Simulation summary

Task: estimate the MACE-MPA-0 (machine-learned potential) result for SrMg₃ZnO₅ in Cm, no. 8 (remark: doubtful: the cell and its end members may not have kept one structure).
Answer: mixing energy relative to SrMg₄O₅ and SrZn₄O₅ in the C2/m structure -14.98 meV/atom